{"compound": "AuNbO7Se2", "space_group": "No. 63", "method": "PBE+D3(BJ)", "lowest optical phonon at the zone centre (negative if imaginary) [cm⁻¹]": -152.6}
{"compound": "BiCaSbZn2", "space_group": "No. 47", "method": "PET-OMAD-S (machine-learned potential)", "lowest optical phonon at the zone centre (negative if imaginary) [cm⁻¹]": -75.51}
{"compound": "AlInN2", "space_group": "No. 31", "system": "at 4.5 GPa", "method": "MACE-MPA-0 (machine-learned potential)", "lowest optical phonon at the zone centre (negative if imaginary) [cm⁻¹]": 98.25}
{"compound": "NiPd", "space_group": "No. 164", "method": "PBEsol", "lowest optical phonon at the zone centre (negative if imaginary) [cm⁻¹]": 68.92}